Computed values

| Crystal | Space group | Case | Functional | Remark | Specific surface energy [J/m^2] |
|---|---|---|---|---|---|
| (100)-oriented MoO2I2 surface | C2/c | - | r2SCAN+D4 | - | 0.11 |
| (111)-oriented Cu4SiTe4 surface | P222_1 | - | DFT-r2SCAN | perhaps lowered by a distortion | 0.15 |
| Fe3Ir5B2 | P4/mbm | (100) surface | DFT-r2SCAN | - | 2.24 |
| (110)-oriented monoclinic chromium(II) sulfide surface | - | - | DFT-r2SCAN | - | 0.61 |
| (0001)-oriented ilmenite sodium bismuthate surface | - | - | DFT-r2SCAN | - | 0.33 |
| (11-22)-oriented FeMnB surface | P6_3mc | no spin | DFT-PBEsol | - | 3.53 |
| TiNiSn | P63mc | (10-13) surface, no spin | DFT-r2SCAN | may be polar | 1.88 |
| (001)-oriented ordered AlGe0.75Si0.25Se surface | Pm | - | r2SCAN+rVV10 | - | 0.12 |
| AgMn2AlTe4 | P-4m2 | (102) surface | r2SCAN+rVV10 | perhaps lowered by a distortion | 0.54 |
| (331)-oriented InZnSc surface | F-43m | - | DFT-r2SCAN | - | 1.35 |
| (310)-oriented La2SbTe2 surface | Ibam | - | r2SCAN+rVV10 | - | 0.62 |
| (051)-oriented Be3Li4O5 surface | Imm2 | - | DFT-r2SCAN | may be polar | 1.13 |